formula & case & theory & remark & bulk-to-segregation-site energy difference for the solute, substitutional in bulk NiAl as reference (negative = exothermic segregation) [eV] \\
\hline
Zr on an Al site at the Σ9 (221)[1-10] symmetric tilt grain boundary of CsCl-structured NiAl & substitutional at the most open Al site, one solute per 0.74 nm² & r²SCAN & not checked against measurements & -0.70 \\